{"compound": "clean Ru(0001)", "system": "I atom (bonded to Ti, and to 3 Ru of the surface; one of 2 alike) of intact adsorbed TiI4, coverage 0.99 per nm²", "method": "RPBE ΔSCF on r2SCAN+rVV10 geometries", "remark": "not checked against measurements; partly dissociated, with a bond stretched by over 18%; at best metastable, as a reacted form is lower", "core-level I 3d5/2 binding-energy shift (relative to I bonded to Ti in gaseous titanium tetraiodide, after adding the adsorbate-free surface's work function) [eV]": -1.06}